{"compound": "MoN (molybdenum mononitride)", "space_group": "P6_3mc", "method": "rVV10", "volume [Å³ per atom]": 12}